Computed values

Crystal	Symmetry	Functional	Result
orthorhombic Pb2As3O6Cl	#62	r2SCAN shifted to the HSE06 gap with spin–orbit coupling	long-wavelength index of refraction 2.09; ε∞ 4.37; index of refraction n for 589 nm light 2.16; double refraction at long wavelengths 0.027; birefringence at a wavelength of 589 nm 0.026; Vd 23
tetragonal Zr4In3Al intermetallic	#123	r2SCAN	average interband ε₂ between 800 and 2500 nm 24